Simulation summary

Crystal	Symmetry	System	Theory	Peak figure of merit with holes at 600 K for the lattice scaled from 300 K
beta-cadmium diphosphide	-	-	derived from AMSET without the carriers' screening of phonons (r2SCAN's bands fitted to HSE06's, with spin-orbit coupling), and from the phonons' Boltzmann equation (r2SCAN+rVV10)	0.28
Ba$_3$IrC$_3$N$_3$	P6$_3$/m, no. 176	-	derived from AMSET without the carriers' screening of phonons (r2SCAN's bands fitted to HSE06's, with spin-orbit coupling), and from the phonons' Boltzmann equation (r2SCAN)	0.232
chalcopyrite silver gallium ditelluride	-	-	derived from AMSET without the carriers' screening of phonons (r2SCAN's bands fitted to HSE06's, with spin-orbit coupling), and from the phonons' Boltzmann equation (r2SCAN)	0.76
Al$_2$TeSe$_4$	I4/m, no. 87	-	derived from AMSET without the carriers' screening of phonons (r2SCAN's bands fitted to HSE06's, with spin-orbit coupling), and from the phonons' Boltzmann equation (r2SCAN)	0.126
antiperovskite Ca3BiN	Pm-3m	-	derived from AMSET without the carriers' screening of phonons (r2SCAN's bands fitted to HSE06's, with spin-orbit coupling), and from the phonons' Boltzmann equation (r2SCAN)	0.137
GaInCu$_2$O$_4$	P$\bar{3}$m1, no. 164	-	derived from AMSET without the carriers' screening of phonons (r2SCAN's bands fitted to HSE06's, with spin-orbit coupling), and from the phonons' Boltzmann equation (r2SCAN)	0.123
NbSe2Br2	P-1	-	derived from AMSET without the carriers' screening of phonons (r2SCAN's bands fitted to HSE06's, with spin-orbit coupling), and from the phonons' Boltzmann equation (r2SCAN+rVV10)	0.121
BaGe$_2$O$_5$ (barium digermanate)	Cmce, no. 64	-	derived from AMSET without the carriers' screening of phonons (r2SCAN's bands fitted to HSE06's, with spin-orbit coupling), and from the phonons' Boltzmann equation (r2SCAN+rVV10)	0.026
ottemannite ditin trisulfide	-	-	derived from AMSET without the carriers' screening of phonons (r2SCAN's bands fitted to HSE06's, with spin-orbit coupling), and from the phonons' Boltzmann equation (r2SCAN+rVV10)	0.3
stannite GaZn$_2$CuSe$_4$	I$\bar{4}$2m, no. 121	-	derived from AMSET without the carriers' screening of phonons (r2SCAN's bands fitted to HSE06's, with spin-orbit coupling), and from the phonons' Boltzmann equation (r2SCAN+rVV10)	0.176
Sn$_2$BeMgP$_4$	I$\bar{4}$, no. 82	-	derived from AMSET without the carriers' screening of phonons (r2SCAN's bands fitted to HSE06's, with spin-orbit coupling), and from the phonons' Boltzmann equation (r2SCAN)	0.19
NbMg$_2$N$_3$	C2/c, no. 15	-	derived from AMSET without the carriers' screening of phonons (r2SCAN's bands fitted to HSE06's, with spin-orbit coupling), and from the phonons' Boltzmann equation (r2SCAN)	0.0167
GaMg$_2$AgS$_4$	I$\bar{4}$2m, no. 121	-	derived from AMSET without the carriers' screening of phonons (r2SCAN's bands fitted to HSE06's, with spin-orbit coupling), and from the phonons' Boltzmann equation (r2SCAN+rVV10)	0.198
Nb$_2$Se$_9$	P$\bar{1}$, no. 2	-	derived from AMSET without the carriers' screening of phonons (r2SCAN's bands fitted to HSE06's, with spin-orbit coupling), and from the phonons' Boltzmann equation (r2SCAN+rVV10)	0.131
CuKSe	P6$_3$/mmc, no. 194	-	derived from AMSET without the carriers' screening of phonons (r2SCAN's bands fitted to HSE06's, with spin-orbit coupling), and from the phonons' Boltzmann equation (r2SCAN+rVV10)	0.405
Sc3InS6	C2/c	temperature: 300	derived from AMSET without the carriers' screening of phonons (r2SCAN's bands fitted to HSE06's, with spin-orbit coupling), and from the phonons' Boltzmann equation (r2SCAN+rVV10)	0.264